| Compound | Case | Functional | Remark | Result |
|---|---|---|---|---|
| Cl-covered Ge(001)-2×1 | reaction P(SiH3)3(g) + Cl* → P(SiH3)2* + SiH3Cl(g) (exchange with a surface group; the two bonds swap partners) at a surface Ge atom, 2.56 nm² surface cell | rev-vdW-DF2//r2SCAN+rVV10 | not checked against measurements | adsorption energy before reaction (negative if bound) -0.35 eV; reaction energy (from the separated reactants to the separated products) -0.52 eV; reaction energy (from the separated reactants to the adsorbed products, before desorption) -0.31 eV |
| amorphous SiO2 surface bearing 4.1 OH per square nanometer | etch step (*O)2SiF2 + SF4(g) → (*O)SiF3 + *OSF3 (SF4 breaking the Si-O back bond; once the site has reacted with 1 HF), site: Si, initial bonds: F 1.57 Å, F 1.58 Å, O 1.59 Å, O 1.61 Å, bond broken: 1.61 Å, cell area: 1.45 nm² | HSE06-D3(BJ)//r2SCAN+rVV10 | not checked against measurements; one patch of a glass that a learned potential made; one site of one small amorphous model; the surface is metastable, as it has a lower form | adsorption energy before reaction (negative if bound) -0.58 eV; reaction energy (from the separated reactants to the product) -0.27 eV; reaction energy (from the separated reactants to the product, at the best site found) -0.73 eV |
| hydrogen-passivated Si(100)-2×1 surface with one H bonded to each dimer Si atom | reaction Si-H* + Al(acac)3 → Si-Al(acac)2* + Hacac (ligand exchange on a hydrogen-ended surface), 1.18 nm² supercell | RPBE//r2SCAN+rVV10 | not checked against measurements | adsorption energy before reaction (negative if bound) 0.63 eV; reaction energy (from the separated reactants to the separated products) 1.82 eV; reaction energy (from the separated reactants to the adsorbed products, before desorption) 3.18 eV |
| β-Si3N4(0001) with 6.0 surface NH2 and 6.0 surface NH species per square nanometre | reaction N-H* + Sb(OEt)3 → N-Sb(OEt)2* + EtOH (first ligand exchange), 1.50 nm² surface cell | RPBE//r2SCAN+rVV10 | not checked against measurements | adsorption energy before reaction (negative if bound) 0.44 eV; reaction energy (from the separated reactants to the separated products) 0.35 eV; reaction energy (from the separated reactants to the adsorbed products, before desorption) 0.57 eV; desorption energy of the gaseous product -0.21 eV |